compound, symmetry, case, method, remark, result
GaN, -, "S incorporated on the N sublattice complexed with a Ga-site vacancy, net spin moment: 2 μB for charge 0, 1 μB for charge -1", HSE06 hybrid DFT, -, transition level above valence band (0/-1) 1.51 eV; transition level below conduction band (0/-1) 1.70 eV
monoclinic O2Zr, P2_1/c, "Mg incorporated on the Zr sublattice complexed with Y incorporated on the Zr sublattice, ground-state structure at each charge state q", HSE06 hybrid DFT, its two charges lie on unlike sites or axes; not checked against measurements, transition level above valence band (0/-1) 1.12 eV; pressure coefficient of the transition level's height above the valence band (0/-1) -5 meV/GPa; pressure coefficient of the transition level's depth below the conduction band (0/-1) 1 meV/GPa
rutile O2Sn, P4_2/mnm, "Sc incorporated on the Sn sublattice, net spin moment: 1 μB for charge 0, 0 μB for charge -1", r2SCAN meta-GGA, depends on the cell's size; this method missed its lab check, transition level above valence band (0/-1) 0.11 eV; transition level below conduction band (0/-1) 1.67 eV
InAlP2, P-4m2, interstitial Li, r2SCAN with HSE06 band edges + a hydrogenic model with r2SCAN's band mass, a lower state may be missing, transition level above valence band (+1/0) 2.22 eV; transition level below conduction band (+1/0) 0.05 eV